First-principles data

| crystal | symmetry | theory | remark | net magnetization [μB per atom] |
|---|---|---|---|---|
| zircon-type ScAsO4 | I41/amd | hybrid DFT (HSE06) | - | 0.00 |
| intermetallic Zr31NbGa16 | No. 42 | DFT (r2SCAN) | - | 0.00 |
| calcium tin niobium oxide (Ca7Sn16NbO32) | No. 8 | DFT (r2SCAN) | the magnetic order is undecided | 0.05 |
| HgGa4As4S | No. 160 | hybrid DFT (HSE06) | - | 0.00 |
| titanium tungsten sulfide (TiW7S16) | No. 187 | HSE06+D3 | - | 0.00 |
| intermetallic Zr4NiIr | No. 97 | DFT (r2SCAN) | - | 0.00 |
| BiBe26Se27 | F-43m | DFT (r2SCAN) | - | 0.00 |
| intermetallic BaAg3Ga2 | No. 191 | DFT (r2SCAN) | - | 0.00 |
| intermetallic SrPd2Pt3 | No. 191 | DFT (r2SCAN) | - | 0.00 |
| CaMn2Bi2 | P-3m1 | DFT (r2SCAN) | - | 0.00 |
| PbThN | P4/nmm | hybrid DFT (HSE06) | - | 0.00 |
| potassium vanadium selenide (KV5Se8) | No. 8 | r2SCAN+rVV10 | the magnetic order is undecided | 0.14 |
| Au2TlBi2 | P4/nmm | r2SCAN+rVV10 | - | 0.00 |
| magnesium zirconate | No. 140 | hybrid DFT (HSE06) | - | 0.00 |
| intermetallic Ir2NbAl | No. 139 | DFT (r2SCAN) | - | 0.00 |
| intermetallic TaCuGa2 | No. 123 | DFT (r2SCAN) | - | 0.00 |